Simulation summary

1. C₄H₁₄N₁₂O₂ (P2₁/c): r2SCAN+rVV10 per-atom electron population of the occupied C(2p) states 2.0, barycentre of the filled part of the C 2p band referenced to the valence band edge Ev -6.42 eV, per-atom electron population of the occupied H(1s) states 0.4, barycentre of the filled part of the H 1s band referenced to the valence band edge Ev -7.66 eV, per-atom electron population of the occupied O(2p) states 5.0, barycentre of the filled part of the O 2p band referenced to the valence band edge Ev -4.39 eV
2. HgCd₂Te₃ (Cmc2₁): r2SCAN shifted to the HSE06 gap with spin–orbit coupling static refractive index n(0) 2.92, ion-clamped dielectric constant 8.51, real part of the complex refractive index at 589 nm 3.25, birefringence Δn at long wavelengths 0.015, double refraction for 589 nm light 0.096, threshold energy for direct absorption of 1 per micrometer 0.80 eV
3. Sc3Co4Si4 (Immm): r2SCAN net magnetic moment μ 0.00 μ_B/atom
4. Na₆IrO₆ (R3̄): r2SCAN net magnetic moment μ 0.00 μ_B/atom
5. Na₃MnCr₃S₈ (R3̄m): HSE06 calculated Eg^dir 1.40 eV
6. SrCuScTe3 (P21/m): r2SCAN+rVV10 mh* along b 0.23 m₀, hole effective mass at 11° from [101] 1.1 m₀, hole effective mass at 6° from [101̄] 6.4 m₀
7. CaCl2·2H2O (Pbcn): r2SCAN+rVV10 Vzz at the Ca nucleus -3.48 ×10²¹ V/m², electric field gradient asymmetry η at the calcium nucleus 0.35, magnitude of the Ca quadrupole coupling constant 3.43 MHz, maximum calcium nuclear quadrupole resonance (NQR) frequency 0.726 MHz, Vzz at the O nucleus -14.7 ×10²¹ V/m², electric field gradient asymmetry η at the oxygen nucleus 0.75
8. Ba₈Bi₄OF₂ (I4/mmm): r2SCAN+rVV10 mean atomic volume 34.9 Å³ per atom